Simulation summary

## BaFeNiAl₉ (P-6m2, hexagonal), neutral interstitial Al (Alᵢ), 24-atom supercell, elemental reference states
MACE-MPA-0 (machine-learned potential) results
defect formation energy: 2.23 eV

## Al2Se3 (Cc), neutral Se vacancy (site 1 of 3), 30-atom cell, Al-rich
WC results
remark: doubtful: it includes the strain energy of another functional's geometry
defect formation energy: 0.58 eV

## ordered CdSe₀.₅Te₀.₅ (P3m1, trigonal), neutral Se monovacancy (V_Se), 36-atom supercell, elemental reference states
DFT-LDA results
defect formation energy: 2.65 eV

## Al₄SnO₈ (C2/m, monoclinic), neutral O monovacancy (V_O) (next to 3 Al), 26-atom supercell, elemental reference states
PBE+D3(BJ) results
remark: doubtful: it includes the strain energy of another functional's geometry
defect formation energy: 6.28 eV

## yttrium orthoaluminate (YAlO₃) (Imma, orthorhombic), neutral interstitial Li atom (Liᵢ), 40-atom supercell, elemental reference states
GGA-PBEsol results
defect formation energy: 3.83 eV

## ordered TiSi₀.₅Ge₀.₅ (P2/m, monoclinic), neutral Si monovacancy (V_Si), 24-atom supercell, +1.5% in-plane biaxial strain, (001)-oriented in the ordered crystal's frame, pure-element reservoirs
DFT-LDA results
remark: doubtful: it includes the strain energy of another functional's geometry
defect formation energy: 2.35 eV

## ordered InP₀.₂As₀.₈ (Cm, monoclinic), neutral As monovacancy (V_As) (site 3 of 4), 30-atom supercell, elemental reference states
GGA-PBEsol results
remark: doubtful
defect formation energy: 2.24 eV

## ordered Ge₀.₅Si₂.₅N₄ (I-4, tetragonal), neutral Si monovacancy (V_Si) (site 1 of 2), 28-atom supercell, elemental reference states
r2SCAN meta-GGA results
remark: doubtful: it includes the strain energy of another functional's geometry
defect formation energy: 10.45 eV

## Pb₂AlNbO₆ (P4/mmm, tetragonal), neutral O monovacancy (V_O) (next to 2 Al), 30-atom supercell, elemental reference states
SevenNet-l3i5+D3(BJ) (machine-learned potential) results
defect formation energy: 4.31 eV

## ordered HfS₀.₅SeTe₀.₅ (P3m1, trigonal), neutral S monovacancy (V_S), 24-atom supercell, elemental reference states
PBE+D3(BJ) results
defect formation energy: 4.60 eV

## ordered InAl₀.₅Ga₀.₅O₃ (R3, rhombohedral), neutral interstitial Li atom (Liᵢ), 40-atom supercell, elemental reference states
PBE+D3 results
remark: doubtful: it includes the strain energy of another functional's geometry
defect formation energy: -0.39 eV

## ordered Ga₀.₅Al₀.₅P₀.₅Sb₀.₅ (Pmm2, orthorhombic), neutral Sb-on-Ga antisite defect (Sb_Ga), 32-atom supercell, elemental reference states
PET-OMat-S (machine-learned potential) results
defect formation energy: 1.57 eV

## CrFeO₃ (R32, rhombohedral), neutral Fe monovacancy (V_Fe), 40-atom supercell, elemental reference states
GGA-PBE results
remark: doubtful: it includes the strain energy of another functional's geometry
defect formation energy: 2.51 eV

## YScGaN₃ (P3m1, trigonal), neutral Y-on-Ga antisite defect (Y_Ga), 24-atom supercell, elemental reference states
GGA-PBE results
defect formation energy: -2.55 eV

## TaWS₃Se (P3m1, trigonal), neutral Se monovacancy (V_Se), 24-atom supercell, elemental reference states
r2SCAN meta-GGA results
remark: doubtful: it includes the strain energy of another functional's geometry
defect formation energy: 3.09 eV

## GaB6As (C2), neutral B vacancy (site 11 of 12), 32-atom cell, from the pure elements
PET-OMat-S (machine-learned potential) results
defect formation energy: 1.68 eV